Computed values

compound	space group	theory	result
Zr3AgN	Pm-3m	r2SCAN	cell volume per atom 17.8 Å3/atom
Y4CoGe8	Pmm2	r2SCAN	electron occupation of the 4p subshell per germanium atom 2.8; mean energy of the filled germanium 4p states measured from the Fermi level -2.75 eV
Y3Ag2Si4	#12	r2SCAN	intensity reflection coefficient at 450 nm 46 %; intensity reflection coefficient at 550 nm 49 %; intensity reflection coefficient at 633 nm 48 %; intensity reflection coefficient at 650 nm 48 %
LiPbMnCl6	#163	r2SCAN+U	electron occupation of the 6s subshell per lead atom 1.9; mean energy of the filled lead 6s states measured from the Fermi level -6.35 eV; electron occupation of the 6p subshell per lead atom 1.2; electron occupation of the 3d subshell per manganese atom 5.1; mean energy of the filled manganese 3d states measured from the Fermi level -3.68 eV; electron occupation of the 3p subshell per chlorine atom 5.5